monoclinic HfO2 (No. 14), substitutional Y impurity at the Hf site neighboring a substitutional Sn impurity at the Hf site, charge +1, spin 1, about C1 symmetry, nucleus: O with 1 Sn at 2.01 Å, 1 Hf at 2.10 Å, 1 O at 2.25 Å and 1 Y at 2.38 Å, 3.02 Å from the atom with the most spin by r2SCAN on HSE06 geometries → ¹⁷O quadrupole coupling constant 5.74 MHz, site spin magnetisation (Voronoi-cell integration) 0.349 electrons